Computed values

Task: estimate the r²SCAN result for HfGa2 (Cmmm).
Answer: real dielectric function ε1(633 nm) 5.6 and ε″(633 nm) 27

Task: estimate the r²SCAN result for HfTi2Pd (P4mm).
Answer: real dielectric function ε1(633 nm) -7.9 and ε″(633 nm) 19